Relaxed structures from a DFT study of the aqueous cleavage of the Ge-O bond of Ge(SiH3)3-OH (a cluster model of SiGe) by HF2⁻; 3 further explicit waters

They can include metastable forms and fragments. Learned potentials proposed many of the starting structures.

The reactants' complex (2 F, 1 Ge, 17 H, 4 O and 3 Si atoms, charge -1, singlet), relaxed in B3LYP-D4 in a continuum of water:
27
pbc="F F F"
Si -1.351 -2.291 -2.049
Ge -1.131 -1.167 0.061
Si -3.138 -0.083 0.791
Si -0.087 -2.51 1.757
O 0.001 0.266 -0.213
F 3.562 2.139 -0.709
F 2.001 3.557 0.175
O 2.522 -0.308 -1.039
O -0.252 2.813 -1.258
O 0.772 1.825 1.955
H -0.027 -2.8 -2.493
H -2.289 -3.435 -1.914
H -1.874 -1.349 -3.071
H -3.624 0.843 -0.264
H -4.182 -1.104 1.063
H -2.873 0.688 2.032
H 1.253 -2.952 1.289
H 0.075 -1.714 3.001
H -0.919 -3.707 2.047
H 0.903 -0.009 -0.523
H 2.812 2.837 -0.281
H 2.958 -0.905 -0.411
H 2.958 0.568 -0.907
H 0.524 3.187 -0.791
H -0.269 1.881 -0.942
H 1.231 2.516 1.435
H 0.441 1.214 1.257

The products' complex (2 F, 1 Ge, 17 H, 4 O and 3 Si atoms, charge -1, singlet), relaxed in B3LYP-D4 in a continuum of water:
27
pbc="F F F"
Si 2.53 1.393 0.086
Ge 1.156 0.199 -1.464
Si 1.312 -2.187 -1.43
Si -0.97 1.153 -2.007
O 1.16 -1.459 2.645
F -0.013 -0.266 0.586
F 2.079 0.563 -3.069
O -2.228 -1.699 0.515
O -1.082 1.733 1.942
O -3.612 0.577 1.448
H 3.689 2.012 -0.612
H 3.048 0.472 1.13
H 1.749 2.47 0.746
H 2.053 -2.676 -2.624
H -0.043 -2.793 -1.438
H 2.032 -2.64 -0.213
H -1.307 2.241 -1.055
H -0.941 1.72 -3.381
H -2.032 0.117 -1.947
H 0.743 -1.015 1.867
H 2.093 -1.203 2.594
H -2.411 -1.887 -0.417
H -1.374 -1.196 0.505
H -0.942 2.535 1.417
H -0.638 1.014 1.424
H -3.25 -0.264 1.091
H -2.8 1.088 1.658

An intermediate (2 F, 1 Ge, 17 H, 4 O and 3 Si atoms, charge -1, singlet), relaxed in B3LYP-D4 in a continuum of water:
27
pbc="F F F"
Si -0.116 -1.546 2.955
Ge 0.589 0.39 1.737
Si 2.114 0.1 -0.085
Si -0.904 2.263 1.751
O -1.045 -0.656 0.127
F 1.795 1.13 2.998
F -1.486 0.675 -2.042
O -0.19 -2.913 -1.284
O -0.365 3.013 -1.994
O -0.122 -1.092 -3.329
H 0.087 -2.773 2.143
H -1.557 -1.433 3.297
H 0.661 -1.674 4.216
H 2.234 -1.338 -0.434
H 3.455 0.61 0.305
H 1.652 0.847 -1.28
H -0.164 3.493 1.366
H -1.406 2.44 3.14
H -2.061 2.081 0.843
H -0.756 -1.517 -0.252
H -1.242 -0.097 -0.679
H -0.138 -2.333 -2.087
H -0.907 -3.537 -1.472
H 0.52 2.865 -1.631
H -0.786 2.108 -2.003
H 0.774 -0.74 -3.439
H -0.635 -0.365 -2.868
